DFT results

We ran GGA-PBE on the (111) surface plane of L12 LuGa3 (12.2 Å thick) and found that its mean nearest-neighbor separation is 2.906 Å, its extent of the slab's atomic coordinates along the surface normal is 10.04 Å and its minimum atomic pair distance r_min is 2.834 Å.
When a germanium-for-indium substitution (next to 3 P and 1 Sb) in In4P2AsSb (R3m) (1 in every 16 substituted) is calculated with GGA-PBE, the unit-cell edge length a is 4.370 Å, the c-axis length is 42.75 Å, the ⟨d⟩ from the doped site to its 4 NNs is 2.595 Å and the atomic volume change ΔΩ/Ω_0 is -0.562 %.
We ran r²SCAN on Ta2Mo2AsP3 (Cm) and found that its DOS within ~0.4 eV of E_F is 0.329 states/eV per atom.
We ran HSE on the (010) surface plane of ordered Sb2Se1.5Te1.5 (C2/m) (4.2 Å thick) and found that its computed smallest direct gap is 2.106 eV.
When a sulfur-for-arsenic substitution in CuPt-ordered GaAs0.5Sb0.5 (1 in every 7 substituted) is calculated with BLYP (remark: doubtful), the DOS within ~0.4 eV of E_F is 0.110 states/eV per atom.
We ran MACE-MPA-0 (machine-learned potential) on the (11-20) surface plane of NiCoPd (P3m1) (6.6 Å thick) and found that its surface formation energy is 1.80 J m-2.
We ran r2SCAN+rVV10 on a (001) slab of AuNiSn (around 12 Å in thickness) and found that its WF is 4.58 eV.
When the (101) surface plane of ordered Pb2Si0.5Ge0.5 (P4/mmm) (8.3 Å thick) is calculated with PW91 (remark: doubtful: it includes the strain energy of another functional's geometry), the surface formation energy is 0.35 J m-2.
We ran HSEsol on an ultrathin sheet of 1T-SnSe2 (P-3m1) (4 ML) and found that its E_vac − E_VBM is 6.43 eV.
We ran GGA-PBE on neutral palladium on the nickel site in PdNiSi (P31m) (27-atom supercell, referenced to the pure elements) and found that its formation energy is 0.00 eV.
We ran GGA-PBEsol on TeSe (P4/mmm) and found that its formation energy per atom is 0.07 eV atom⁻¹.
When an ultrathin sheet of GaTe (R3m) (3 ML) is calculated with LDA (remark: doubtful), the E_vac − E_VBM is 4.93 eV. Measurements on GaTe (C2/m) find an ionisation energy of 4.95 eV.
We ran r²SCAN on the (010) surface plane of Ag3CuSn2 (Immm) (6.3 Å thick) (remark: doubtful: it includes the strain energy of another functional's geometry) and found that its surface formation energy is 0.75 J m-2.
When the (010) surface plane of TiSi (Cmmm) (12.4 Å thick) is calculated with PW91, the DOS within ~0.2 eV of E_F is 0.677 states/eV per atom.
We ran PBE0@PBE on neutral interstitial germanium in ilmenite-type ZnGeO3 (cell size N_atoms = 40) and found that its computed occupied-unoccupied gap is 2.124 eV.
When W2MoSi6 (C222) is calculated with PET-MAD-S 1.6 (machine-learned potential), the Hill shear modulus is 148.4 GPa, the Hill Young's modulus E_H is 357.1 GPa, the ν_H is 0.203, the polycrystalline longitudinal sound velocity is 6.732 km s⁻¹, the speed of sound (shear waves, polycrystal) is 4.108 km s⁻¹ and the Debye characteristic temperature from elastic data is 570.6 K.
When AlInB2O6 (R-3) is calculated with GW (G₀W₀@PBE), the computed band gap is 6.44 eV.
We ran GGA-PBEsol on the (0001) surface plane of A-type Gd2O3 (5.8 Å thick) and found that its mean nearest-neighbor separation is 2.300 Å, its extent of the slab's atomic coordinates along the surface normal is 4.168 Å and its minimum atomic pair distance r_min is 2.230 Å.
When a neutral lithium interstitial defect in ZrSnS2Se2 (Pm) (24-atom supercell, referenced to the pure elements) is calculated with GGA-PBE (remark: doubtful: it includes the strain energy of another functional's geometry), the formation energy is -2.27 eV.
When the (110) surface of InN (F-43m) (14.1 Å film) is calculated with GGA-PBEsol, the E_vac − E_VBM is 5.22 eV.
We ran r2SCAN+rVV10 on an ultrathin sheet of MoSeTe (Cm) (1L) and found that its E_vac − E_VBM is 5.16 eV.
When the (11-20) surface plane of ordered Hg0.5Zn0.5Te (R3m) (6.7 Å thick) is calculated with HSE, the computed smallest direct gap is 1.827 eV.
We ran LDA on a nitrogen-for-sulfur substitution in In3GaSe3S (P3m1) (1 in every 4, with -3% equibiaxial strain parallel to (0001) in the ordered crystal's frame) (remark: doubtful: the moment doesn't fit the electron count, so bands are partly filled on this k-mesh) and found that its net spin magnetization integrated over the cell is 0.556 μ_B and its largest on-site spin moment is 0.214 μ_B.
When a sheet of HfSeTe (P3m1) (1 layer) is calculated with r2SCAN+D3(BJ), the mean nearest-neighbor separation is 2.738 Å, the z_max − z_min of the atomic positions is 3.281 Å and the unit-cell edge length a is 3.867 Å.